Computed values

Within r²SCAN with spin–orbit coupling, conduction electrons in SrZrSi₃O₉ (#188) is found to have a maximum power factor per unit relaxation time (PF/τ) at 300 K of 8.0 ×10¹⁰ W/(m K² s), a maximum power factor per unit relaxation time (PF/τ) at 600 K of 16 ×10¹⁰ W/(m K² s) and a maximum power factor per unit relaxation time (PF/τ) at 900 K of 20 ×10¹⁰ W/(m K² s).

Within r²SCAN with spin–orbit coupling, conduction electrons in Ag₂Te₄O₁₁ (#2) is found to have a maximum PF/τ at 300 K with a Seebeck coefficient of at least 100 μV/K in magnitude of 7.7 ×10¹⁰ W/(m K² s).

Within HSE06 with spin–orbit coupling, positive charge carriers (holes) in Cs₂Ni₃Se₄ (#69) is found to have a maximum power factor per unit relaxation time (PF/τ) at 300 K of 16 ×10¹⁰ W/(m K² s), a maximum power factor per unit relaxation time (PF/τ) at 600 K of 28 ×10¹⁰ W/(m K² s) and a maximum power factor per unit relaxation time (PF/τ) at 900 K of 36 ×10¹⁰ W/(m K² s).

Positive charge carriers (holes) in LaScGe₂O₇ (#5) was studied in r²SCAN with spin–orbit coupling, where its maximum power factor per unit relaxation time (PF/τ) at 300 K equals 15 ×10¹⁰ W/(m K² s), its maximum power factor per unit relaxation time (PF/τ) at 600 K equals 21 ×10¹⁰ W/(m K² s) and its maximum power factor per unit relaxation time (PF/τ) at 900 K equals 21 ×10¹⁰ W/(m K² s).

Positive charge carriers (holes) in NaBaP (#189) was studied in HSE06 with spin–orbit coupling, where its maximum power factor per unit relaxation time (PF/τ) at 300 K equals 4.4 ×10¹⁰ W/(m K² s), its maximum power factor per unit relaxation time (PF/τ) at 600 K equals 17 ×10¹⁰ W/(m K² s) and its maximum power factor per unit relaxation time (PF/τ) at 900 K equals 32 ×10¹⁰ W/(m K² s).

Within r²SCAN with spin–orbit coupling, electrons in AuSeO3 (P-1) (remark: The undoped crystal's own electrons and holes change the coefficient by 10 μV/K or more up to 10¹⁸ per cm³ at 900 K, and the second set's often at heavier doping and lower temperature too. Those values hang on the gap, and on giving electrons and holes the same relaxation time. r2SCAN usually makes a gap too narrow. HSE06 gives these bands a gap of 2.17 eV) is found to have a maximum power factor per unit relaxation time (PF/τ) at 300 K of 12 ×10¹⁰ W/(m K² s), a maximum power factor per unit relaxation time (PF/τ) at 600 K of 17 ×10¹⁰ W/(m K² s) and a maximum power factor per unit relaxation time (PF/τ) at 900 K of 15 ×10¹⁰ W/(m K² s).

Within r²SCAN with spin–orbit coupling, electrons in YBr3 (R-3) is found to have a maximum power factor per unit relaxation time (PF/τ) at 300 K of 25 ×10¹⁰ W/(m K² s), a maximum power factor per unit relaxation time (PF/τ) at 600 K of 37 ×10¹⁰ W/(m K² s) and a maximum power factor per unit relaxation time (PF/τ) at 900 K of 41 ×10¹⁰ W/(m K² s).

Electrons in GaSiO3 (P-31m) was studied in r²SCAN with spin–orbit coupling, where its maximum PF/τ at 300 K with a Seebeck coefficient of at least 100 μV/K in magnitude equals 2.7 ×10¹⁰ W/(m K² s) and its maximum PF/τ at 600 K with a Seebeck coefficient of at least 100 μV/K in magnitude equals 25 ×10¹⁰ W/(m K² s).

Within HSE06 with spin–orbit coupling, conduction electrons in TlCuPS₃ (#14) is found to have a maximum PF/τ at 300 K with a Seebeck coefficient of at least 100 μV/K in magnitude of 2.9 ×10¹⁰ W/(m K² s) and a maximum PF/τ at 600 K with a Seebeck coefficient of at least 100 μV/K in magnitude of 13 ×10¹⁰ W/(m K² s).

Conduction electrons in Ba₄HfTi₃O₁₂ (#107) was studied in HSE06 with spin–orbit coupling, where its maximum power factor per unit relaxation time (PF/τ) at 300 K equals 10 ×10¹⁰ W/(m K² s), its maximum power factor per unit relaxation time (PF/τ) at 600 K equals 35 ×10¹⁰ W/(m K² s) and its maximum power factor per unit relaxation time (PF/τ) at 900 K equals 63 ×10¹⁰ W/(m K² s).

Within HSE06 with spin–orbit coupling, electrons in BiGaZrO5 (C2/c) is found to have a maximum power factor per unit relaxation time (PF/τ) at 300 K of 12 ×10¹⁰ W/(m K² s), a maximum power factor per unit relaxation time (PF/τ) at 600 K of 27 ×10¹⁰ W/(m K² s) and a maximum power factor per unit relaxation time (PF/τ) at 900 K of 36 ×10¹⁰ W/(m K² s).

Positive charge carriers (holes) in Ba₂ScO₃F (#107) was studied in r²SCAN with spin–orbit coupling, where its maximum power factor per unit relaxation time (PF/τ) at 300 K equals 8.7 ×10¹⁰ W/(m K² s), its maximum power factor per unit relaxation time (PF/τ) at 600 K equals 24 ×10¹⁰ W/(m K² s) and its maximum power factor per unit relaxation time (PF/τ) at 900 K equals 34 ×10¹⁰ W/(m K² s).